Pt6BaB4 [#191]
functional: r²SCAN
mass per unit volume: 12.85 g/cm^3
ΔE vs. competing phases: 64 meV per atom
cohesive energy E_c: 5.97 eV per atom
density of states at the Fermi level: 0.22 per eV per atom

FeMnSiO4 [#4]
functional: r2SCAN+U
volume: 10.7 A^3/atom

ThMnI6 [#162]
functional: r2SCAN+U+rVV10
volume: 42.2 A^3/atom

In4Pt5Sc2 [#164]
functional: r²SCAN
volume: 18.9 A^3/atom

RuKF6 [#148]
functional: r²SCAN
theoretical lowest direct bandgap: 2.25 eV

La2CdAl3 [R-3m]
functional: PBEsol
theoretical E_gap: 0.00 eV

Bi2YO4Br [#123]
functional: HSE06
theoretical E_gap: 2.23 eV

BeNiV [#62]
functional: r²SCAN
formation energy: -0.22 eV per atom

NiCu2O4 [#74]
functional: r²SCAN
total magnetic moment per atom: 0.29 Bohr magnetons per atom

Ho3SbS6 [#146]
functional: r2SCAN+rVV10
volume: 24.8 A^3/atom

SrGdVO4 [I4mm]
functional: r²SCAN
remark: the magnetic order is undecided
total magnetic moment per atom: 0.00 Bohr magnetons per atom

CoNa2O3 [#12]
functional: r2SCAN+U
formation energy: -1.40 eV per atom

YO2H [#31]
functional: r2SCAN+rVV10
mass per unit volume: 4.42 g/cm^3
ΔE vs. competing phases: 46 meV per atom
cohesive energy E_c: 5.96 eV per atom

Na4OI2 [#139]
functional: HSE06
theoretical lowest direct bandgap: 3.74 eV

OsYB2 [#62]
functional: r²SCAN
theoretical E_gap: 0.00 eV
experimental value: band gap 0 eV (B2LuRu type, a metal, no gap)

Pd9Ca2B6 [#191]
functional: PBE
theoretical E_gap: 0.00 eV

NaHSe [#151]
functional: HSE06
theoretical E_gap: 3.32 eV

Hg2GeO4 [#70]
functional: PBE
total magnetic moment per atom: 0.00 Bohr magnetons per atom

Ga5Y3 [#43]
functional: PBE
volume: 22.6 A^3/atom

Sr3Ge2O7 [#139]
functional: PBE
total magnetic moment per atom: 0.00 Bohr magnetons per atom

La2CsBr5 [#140]
functional: r²SCAN
mass per unit volume: 4.86 g/cm^3
ΔE vs. competing phases: 38 meV per atom
cohesive energy E_c: 3.95 eV per atom

V3TaB6C2 [#191]
functional: r²SCAN
mass per unit volume: 7.18 g/cm^3
ΔE vs. competing phases: 260 meV per atom
cohesive energy E_c: 6.63 eV per atom
density of states at the Fermi level: 0.35 per eV per atom

TlRuO3 [R-3]
functional: HSE06
maximum magnetic moment on an individual atom: 1.52 μB
magnetization: 0.00 T
energetic preference for ferromagnetism over the lowest-lying alternative ordering: -160 meV per magnetic atom

BaNd2ZnO5 [I4/mcm]
functional: GW (G0W0@r2SCAN)
remark: 4f levels left out
theoretical E_gap: 5.18 eV

TiVClF5 [P1]
functional: r2SCAN+U
theoretical lowest direct bandgap: 0.81 eV

V4Zr2N3 [#113]
functional: PBE
K_0: 224 GPa

EuO2H [#166]
functional: r²SCAN
remark: the magnetic order is undecided
energetic preference for ferromagnetism over the lowest-lying alternative ordering: 0.1 meV per magnetic atom

K3VO8C [#8]
functional: r²SCAN
mass per unit volume: 2.66 g/cm^3
ΔE vs. competing phases: 56 meV per atom
cohesive energy E_c: 4.70 eV per atom

Lu3ScO6 [R-3]
functional: HSE06
volume: 13.4 A^3/atom

Pt8Co2Si [#123]
functional: r²SCAN
volume: 14.8 A^3/atom

VTaSi [#139]
functional: r²SCAN
formation energy: -0.61 eV per atom

PdOsBaAs2 [#139]
functional: PBE
total magnetic moment per atom: 0.00 Bohr magnetons per atom